We ran DFT (PBE) on Ni2AuSn [Cmcm] (+2.4% biaxial strain in the (001) plane) and found that its electronic density of states near the Fermi level (within about 0.2 eV) is 0.554 states/eV per atom.